{"compound": "O vacancy with added S near the amorphous SiO2/amorphous InGaZnO4 interface (model 2)", "system": "d_int = 1.2 Å (in a-InGaZnO4, from interface #1)", "method": "TASK", "remark": "one site in one model; a metastable level in HSE06; its depth differs with its charge; the same calculation in HSE06 missed its lab check", "transition level above valence band of amorphous InGaZnO4 (+2/+1) [eV]": 1.28}
{"compound": "gas-phase reaction Cu(Me-amd)2 + H2O → Cu(OH)(Me-amd) + HMe-amd", "system": "Me-amd: N,N'-dimethylacetamidinato", "method": "PBE0-D3(BJ)", "magnitude of the transition state's imaginary frequency [cm-1]": 92, "O-H distance in the transition state (breaking bond) [Å]": 0.998, "Cu-N distance in the transition state (breaking bond) [Å]": 2.464, "N-H distance in the transition state (forming bond) [Å]": 1.733, "Cu-O distance in the transition state (forming bond) [Å]": 2.342}
{"compound": "the gas-phase dissociative electron attachment e⁻ + MoO2Cl(NMe2) → MoO2(NMe2) + Cl⁻", "method": "PBE0-D3(BJ)//ωB97X-D3(BJ)", "remark": "not checked against measurements", "thermochemical threshold energy at 0 K [eV]": 0.82}
{"compound": "gas-phase dissociative electron attachment e⁻ + Mo(CO)5(CNMe) → Mo(CO)5⁻ + CNMe", "system": "CNMe: methyl isocyanide", "method": "B2GP-PLYP-D3(BJ)//ωB97X-D3(BJ)", "remark": "not checked against measurements", "thermochemical threshold energy at 0 K [eV]": 0.05}
{"compound": "gas-phase dissociative ionization e⁻ + Ti(NH2)3(NMe2) → Ti(NH2)2(NMe2)⁺ + NH2 + 2 e⁻", "method": "B2GP-PLYP-D3(BJ)//ωB97X-D3(BJ)", "remark": "not checked against measurements", "thermochemical threshold energy at 0 K [eV]": 9.67}
{"compound": "Al(CH3CH(CH2)CH3)3 adsorbed on Al/Ni-terminated NiAl(110) precovered with 1.8 (Cp) per nm²", "system": "surface cell area 1.64 nm²", "method": "r2SCAN+rVV10//rev-vdW-DF2", "remark": "the same calculation in rev-vdW-DF2 missed its lab check on clean surfaces; an adsorbed state may be short-lived", "adsorption energy (negative if bound) [eV]": -1.13}
{"compound": "α-cristobalite SiO2(101) with 4.9 Q³ silanols per nm²", "system": "aniline adsorbed, 1.63 nm² supercell, gas pressure 10 Pa", "method": "transition-state theory on optB88-vdW//r2SCAN+rVV10", "remark": "not checked against measurements", "log10 of the equilibrium fractional coverage by the intact molecule, ignoring reactions (250 °C)": -5.1}
{"compound": "2H-WSe2", "space_group": "P63/mmc", "system": "N on Se's site", "method": "hybrid DFT (HSE06)", "remark": "not checked against measurements", "highest stable charge [e]": 0.00, "lowest stable charge [e]": -1}
{"compound": "Al4Ca", "space_group": "I4/mmm", "system": "off-stoichiometric, +0.2 at.% Al", "method": "RPBE + dilute-defect thermodynamics", "remark": "the same calculation in r2SCAN missed its lab check on diffusion in compounds; a lower path may exist", "effective activation energy at 300 °C of diffusion by the Ca vacancy, formation plus migration (in the basal plane) [eV]": 2.54, "effective activation energy at 300 °C of diffusion by the Al antisite-vacancy pair, formation plus migration (in the basal plane) [eV]": 1.61, "effective activation energy at 300 °C of diffusion by the divacancy, formation plus migration (in the basal plane) [eV]": 2.24, "effective activation energy at 300 °C of diffusion by the Ca interstitial, formation plus migration (in the basal plane) [eV]": 5.24}
{"compound": "reaction HfFCl(g) + e⁻ → HfF⁺(g) + Cl⁻(g) + e⁻", "method": "PBE0-D3(BJ)//ωB97X-D3(BJ)", "remark": "not checked against measurements", "thermochemical threshold energy at 0 K [eV]": 8.64}
{"compound": "initially bare Si0.5Ge0.5(100), with buckled dimers (p(2×2)), after adsorbing 13.1 Br per nm²", "system": "reaction 1/2 Br2(g) → Br(surface), 1.23 nm² surface cell", "method": "HSE06//r2SCAN+rVV10", "remark": "r2SCAN+rVV10 missed its lab check on metals; a rebuilt layer, which a real surface needn't reach; one random arrangement of the alloy", "mean reaction energy (from zero up to this coverage) [eV]": -1.40, "mean reaction energy (from 9.8 per nm² up to this coverage) [eV]": -1.12}
{"compound": "gaseous GaBr3", "method": "PBE0-D3(BJ)", "Ga-Br distance (centre to ligand) [Å]": 2.251, "intrinsic atomic orbital charge on the central Ga [e]": 0.61, "Bader charge on the central Ga [e]": 1.40}
{"compound": "hydroxylated m-HfO2(001) (7.6 bridging OH nm⁻²)", "system": "reaction O-Hf(NMe2)3* + H2O → O-Hf(NMe2)2(OH)* + HNMe2 (co-reactant's ligand exchange; following O-H* + Hf(NMe2)4 → O-Hf(NMe2)3* + HNMe2; the grafted Hf is bonded to two O and one OH of the surface), 1.06 nm² surface cell", "method": "r2SCAN+rVV10", "remark": "not checked against measurements", "adsorption energy before reaction (negative if bound) [eV]": -1.05, "reaction energy (from the separated reactants to the separated products) [eV]": -0.38, "reaction energy (from the separated reactants to the separated products, at the best site found) [eV]": -1.00, "reaction energy (from the separated reactants to the adsorbed products, before desorption) [eV]": -1.20, "desorption energy of the gaseous product [eV]": 0.82}
{"compound": "4H-SiC", "space_group": "P63mc", "system": "Cr on C's site, 4H polytype, quasi-cubic (k) C site, charge +1, 3 unpaired electrons, Cr relaxed off the site, like an interstitial beside a vacancy", "method": "PBEsol (partly with r2SCAN force constants) + T-matrix", "remark": "not checked against measurements; the defect's scattering is probably a little low; a weak resonance can come from the cell's size; leaves out scattering by the defect's spin or reorientation; from a small supercell, whose images affect the defect strongly", "resonant phonon-scattering frequency [THz]": 3.6}
{"compound": "gas-phase ion-pair formation e⁻ + MoO2Cl(NEt2) → MoO2(NEt2)⁺ + Cl⁻ + e⁻", "method": "r2SCAN-D4//ωB97X-D3(BJ)", "remark": "not checked against measurements", "thermochemical threshold energy at 0 K [eV]": 8.58}
{"compound": "loss of one H atom from adsorbed CH2N to the surface, forming HCN* and H*, on Si-terminated NiSi2(111)", "method": "harmonic transition-state theory on optB88-vdW//rev-vdW-DF2", "remark": "the same calculation in rev-vdW-DF2 missed its lab check on barriers; the barrier may be too low, as DFT didn't follow the whole path", "log10 of the forward rate constant in s⁻¹ (200 °C)": 1.2, "log10 of the forward rate constant in s⁻¹ (300 °C)": 3.3, "log10 of the forward rate constant in s⁻¹ (400 °C)": 4.8, "log10 of the backward rate constant in s⁻¹ (300 °C, per site at unit coverages)": 7.6}
{"compound": "pseudomorphic Os/Nb(100)", "system": "1-monolayer film", "method": "r2SCAN+rVV10", "work function [eV]": 4.28, "shortest distance from the first layer to substrate Nb [Å]": 2.62, "Bader charge per atom of the first layer [e]": -1.05, "magnitude of the top layer's Hirshfeld spin moment per atom [μB]": 0.00, "top layer's d-band centre relative to the Fermi level [eV]": -1.13}
{"compound": "hydroxylated (0001) surface of α-Al2O3 (15.3 bridging OH per nm²) after OH-to-Cl exchange of 15.3 per nm²", "system": "1.37 nm² surface cell", "method": "r2SCAN+rVV10", "remark": "a rebuilt layer, which a real surface needn't reach; from a provisional projection", "mean ICOHP of the intact back bonds to O before the modification (surface Al bonded to 2 Cl of the added atoms) [eV]": -4.89, "mean ICOHP of the intact back bonds to O after the modification (surface Al bonded to 2 Cl of the added atoms) [eV]": -5.31}
{"compound": "wurtzite GaN", "space_group": "P63mc", "system": "Ga on N's site, charge +2, spin 1, about C3v symmetry, nucleus: Ga with 4 N at 1.92 to 1.95 Å, 5.01 Å from the atom with the most spin, mean of 6 alike", "method": "PBEsol on HSE06 geometries", "quadrupole coupling eQVzz/h of ⁶⁹Ga [MHz]": -9.08, "net spin on the atom (in its Voronoi cell) [electrons]": 0.009}
{"compound": "wurtzite AlN", "space_group": "P63mc", "system": "B on Al's site next to O on N's site, charge +1, atom: N with 1 B at 1.53 Å and 3 Al at 1.96 to 1.98 Å, 1.5 Å from the defect", "method": "DFT (r2SCAN)", "Bader charge of N (ground state) [e]": -2.34, "change in the Bader charge of N (from the perfect crystal) [e]": 0.06}
{"compound": "Si3N4 glass", "system": "one N2 molecule, lowest-energy site in one cell, centered 2.63 Å from the nearest atom of the pristine glass, shortest N–N contact 2.55 Å", "method": "r2SCAN on r2SCAN+rVV10 geometries", "remark": "not checked against measurements; a learned potential made the glass; for the intact gas, which may also react with the glass", "solution energy (from the free gas, negative if bound) [eV]": 1.40}
{"compound": "gaseous CuI2⁺", "system": "triplet, cation of: copper diiodide", "method": "ωB97X-D3(BJ)", "remark": "a ground state's spin is unsure", "Cu-I distance (center to ligand) [Å]": 2.439, "I-Cu-I angle [degrees]": 180}
{"compound": "aqueous conversion of [Ru(C6H5O2)(H2O)4]²⁺ (octahedral, doublet, ligand bound by 1 phenolic O and 1 phenolic OH, protonated at coordinated phenolic O) to [Ru(C6H6O2)(OH)(H2O)4]²⁺ (octahedral, doublet, ligand bound by 1 phenolic OH, protonated at coordinated phenolic O and phenolic O)", "system": "balanced by liquid water; ligand, in any protonation state: catecholate", "method": "LC-ωPBE-D3(BJ)/SMD//B3LYP-D4 with no outer waters", "remark": "not checked against measurements", "standard Gibbs energy change at 25 °C [kJ/mol]": 43.1}
{"compound": "silicon (100)-(2×1) surface, dimer dangling bonds each saturated by one H", "system": "reaction Si-H* + Hf(NEt2)4 → Si-Hf(NEt2)3* + HNEt2 (ligand exchange on a hydrogen-ended surface), 1.18 nm² surface cell", "method": "HSE06-D3(BJ)//r2SCAN+rVV10", "remark": "not checked against measurements; a lower path may exist; crowded by its periodic images", "activation barrier (from the adsorbed state) [eV]": 0.65, "transition-state energy (relative to the separated reactants) [eV]": -0.47, "reverse barrier (from the adsorbed products) [eV]": 0.34}